c-In2O3, Mg_In–Va_In complex, first In site 6-coordinate by O, mean 2.18 Å, second In site 6-coordinate by O, mean 2.19 Å, spin-only moments 0 μB (charge -2) and 1 μB (charge -3), charge -2 in a higher-lying local minimum by DD-r2SCAN (remark: one charge is never the lowest (negative U); a lower electronic state was found; the pair isn't bound at some charges; one vibration describes it poorly; from an extrapolated curve; such barriers missed their lab check, and real ones can be far lower) => Marcus barrier height for electron trapping at the defect with charge -2 0.46 eV
m-ZrO2, Se_O, O site with 3 Zr ligands, mean bond length 2.09 Å, net spin moment 1 μB when the charge is +1 and 0 μB when it is 0 by HISS (remark: it has rearranged away from the named sites; one charge is never the lowest (negative U); the host also self-traps holes; such barriers missed their lab check, and real ones can be far lower) => activation barrier for capture of a hole at charge 0, Marcus model 0.34 eV
bixbyite Y2O3, Bi_Y, 6-coordinate Y site, mean Y–O bond length 2.28 Å, spin-only moments 0 μB (charge -2) and 1 μB (charge -3), charge -3 in a higher-lying local minimum by HISS (remark: one charge is never the lowest (negative U); from an extrapolated curve; such barriers missed their lab check, and real ones can be far lower) => Marcus barrier height for electron trapping at the defect with charge -2 0.35 eV
BN (#216), B_N, overall spin moment 2 μB when the defect charge is 0, 1 μB when it is -1 by HSE06 (remark: the spin is unsure; such barriers missed their lab check, and real ones can be far lower) => Marcus barrier height for electron trapping at the defect with charge 0 2.02 eV, activation barrier for capture of a hole at charge -1, Marcus model 1.03 eV
AlN, W_Al, overall spin moment 2 μB when the defect charge is +1, 3 μB when it is 0 by r²SCAN (remark: the spin is unsure; the carrier changes its orbital on the way; such barriers missed their lab check, and real ones can be far lower) => Marcus barrier height for electron trapping at the defect with charge +1 0.04 eV, activation barrier for capture of a hole at charge 0, Marcus model 1.65 eV
4H-SiC (#186), F_C–F_i complex, C(k) site, total magnetization 0 μ_B (q = +2) and 1 μ_B (q = +1) by HISS (remark: such barriers missed their lab check, and real ones can be far lower) => Marcus barrier height for electron trapping at the defect with charge +2 0.72 eV
GaAs, S_As–Va_Ga complex, overall spin moment 1 μB when the defect charge is -1, 0 μB when it is -2 by HISS (remark: the carrier changes its orbital on the way; such barriers missed their lab check, and real ones can be far lower) => Marcus barrier height for electron trapping at the defect with charge -1 0.41 eV, activation barrier for capture of a hole at charge -2, Marcus model 0.12 eV
rutile TiO2 (#136), Ru_Ti, overall spin moment 2 μB when the defect charge is 0, 1 μB when it is -1 by DD-r2SCAN (remark: depends on the cell's size; such barriers missed their lab check, and real ones can be far lower) => Marcus barrier height for electron trapping at the defect with charge 0 0.11 eV
zinc-blende GaP (F-43m), Co on Ga's site, net spin 2 μB at charge 0 and 3 μB at charge -1 by HSE06 (remark: depends on the cell's size; such barriers missed their lab check, and real ones can be far lower) => activation barrier for capture of a hole at charge -1, Marcus model 0.05 eV
monoclinic Ga2O3, C_O–Va_O complex, first O site 4-coordinate by Ga, mean 2.01 Å, second O site 3-coordinate by Ga, mean 1.87 Å, spin-only moments 0 μB (charge +2) and 1 μB (charge +1), charge +1 in a higher-lying local minimum by HISS (remark: one charge is never the lowest (negative U); one vibration describes it poorly; from an extrapolated curve; such barriers missed their lab check, and real ones can be far lower) => Marcus barrier height for electron trapping at the defect with charge +2 0.11 eV
monoclinic HfO2, N_O–N_O complex, first O site 4-coordinate by Hf, mean 2.20 Å, second O site 4-coordinate by Hf, mean 2.20 Å, spin-only moments 1 μB (charge -1) and 0 μB (charge -2), charge -2 in a higher-lying local minimum by r²SCAN (remark: one charge is never the lowest (negative U); the pair isn't bound at some charges; the host also self-traps holes; such barriers missed their lab check, and real ones can be far lower) => activation barrier for capture of a hole at charge -2, Marcus model 0.04 eV
Si, Au_Si–Li_i complex, overall spin moment 3 μB when the defect charge is +1, 2 μB when it is 0 by DD-r2SCAN (remark: the spin is unsure; such barriers missed their lab check, and real ones can be far lower) => Marcus barrier height for electron trapping at the defect with charge +1 1.82 eV, classical h⁺ capture barrier (CCD curve crossing, q_initial = 0) 0.09 eV, activation barrier for capture of a hole at charge 0, Marcus model 0.07 eV
ZnGaInO4 (#10), F_O–Li_Zn complex, ordered cation arrangement, at the O site with 3 In and 1 Zn nearest neighbours, mean distance 2.12 Å, net magnetization 1 μB in charge state +1 and 0 μB in charge state 0, metastable structure in charge state +1 by HSE06 (remark: from an extrapolated curve; such barriers missed their lab check, and real ones can be far lower) => Marcus barrier height for electron trapping at the defect with charge +1 0.77 eV, classical h⁺ capture barrier (CCD curve crossing, q_initial = 0) 0.15 eV, activation barrier for capture of a hole at charge 0, Marcus model 0.17 eV
wurtzite ZnO (P63mc), As on O's site, net spin 2 μB at charge +1 and 1 μB at charge 0 by DD-r2SCAN (remark: the carrier changes its orbital on the way; such barriers missed their lab check, and real ones can be far lower) => Marcus barrier height for electron trapping at the defect with charge +1 0.28 eV, activation barrier for capture of a hole at charge 0, Marcus model 0.41 eV
GaSb, Ga_Sb, overall spin moment 1 μB when the defect charge is -1, 0 μB when it is -2 by HISS (remark: from an extrapolated curve; such barriers missed their lab check, and real ones can be far lower) => Marcus barrier height for electron trapping at the defect with charge -1 0.73 eV, classical h⁺ capture barrier (CCD curve crossing, q_initial = -2) 0.11 eV, activation barrier for capture of a hole at charge -2, Marcus model 0.04 eV